Computed values

scandium copper rhodium silicide (Sc2Cu3RhSi4) (C222) was studied in PET-OMat-S (machine-learned potential), where its transverse speed of sound in a polycrystal equals 3.147 km/s and its elastic Debye temperature equals 425.6 K.
Within PBEsol+D3(BJ), NaBC (P-6m2) (remark: without LO-TO splitting) is found to have a top optical phonon of 1091 cm-1.
Within DFT-LDA, tin bismuth sulfide (SnBi4S7) (P-3m1) ([11-20] axis strained uniaxially by +2.4%) is found to have a calculated band gap of 0.4 eV.
Cd3Zn3S4Se2 (P3m1) was studied in SCAN, where its calculated smallest direct gap equals 1.588 eV.
the Cu-Au-Bi-In compound CuAu2BiIn (P3m1) was studied in r2SCAN meta-GGA, where its lowest optical phonon at the zone centre (negative if imaginary) equals 27.81 cm⁻¹.
Within mBEEF, SrGeN2 (I-42d) is found to have a hole mass (harmonic mean over directions) of 1.240 m_e.
Within DFT-LDA, Rb2Ag2SeTe (P-6m2) (remark: without LO-TO splitting) is found to have a top optical phonon of 177 cm-1.
platinum ([001] axis strained uniaxially by +3%) was studied in OFR2, where its calculated band gap equals 0.0 eV. When unstrained Pt (Fm-3m) is measured, the band gap is 0 eV (a metal, no gap).